Simulation summary

[MACE-MPA-0 (machine-learned potential)] beta-Nb2N (No. 162), neutral O interstitial (O_i), 27-atom cell, N-rich: defect formation energy = -1.97 eV
[PBE+U] Cd2Be2Se3Te (No. 25): mean electron mass = 0.13 m_e
[optB88-vdW] Al5GaN6, (10-10) film, about 9 Å thick ({11-20} on the underlying hexagonal axes), with Sc for the outermost Al: electron affinity = 2.04 eV
[PBE0@PBE] ZnMgTe2(11-20) slab (No. 156), 8.9 Å film: ionization energy = 6.50 eV
[LDA] SnPtS4 (P2/m), sheet, 1 layer: ionization energy = 6.24 eV
[PBEsol] LaH2F(11-20) slab (No. 191), 4.1 Å film: surface energy = 0.52 J/m2
[PBEsol] SnC (No. 156): density of states within about 0.4 eV of the Fermi level = 0.112 states/eV per atom
[r²SCAN] Sn3Ag7Au2 (No. 38): density of states within about 0.4 eV of the Fermi level = 0.270 states/eV per atom
[LDA] orthorhombic Ti2La2O7 (No. 36), In substituting for Ti (In_Ti) (site 2 of 2), 1 in 8 (remark: doubtful: it includes the strain energy of another functional's geometry): substitution energy = 7.49 eV
[PBE] ZrHfC2 (No. 59), neutral C vacancy (V_C) (next to 2 Hf and 4 Zr), 32-atom cell, from the pure elements (remark: doubtful: it includes the strain energy of another functional's geometry): defect formation energy = 1.28 eV
[LDA] Ag2CuNiIn8 (P422): density of states within about 0.4 eV of the Fermi level = 0.391 states/eV per atom
[PBEsol] D022 Al3Nb (No. 139): volume = 15.7 Å³/atom
[PBEsol] SnPb4MgS6(1 1 0) slab (No. 10), 7.2 Å film: ionization energy = 5.10 eV
[PW91] Si2CN4 (Aea2), (100) surface, 13.8 Å film: electron affinity = 2.88 eV
[r²SCAN] low cristobalite (SiO2), (0 0 1)-oriented surface, 5.3 Å film: ionization energy = 8.30 eV; vs experimental value: SiO2 (amorphous): ionisation energy = 9.4 eV
[PBE] GaBNP (No. 156): calculated band gap = 0.42 eV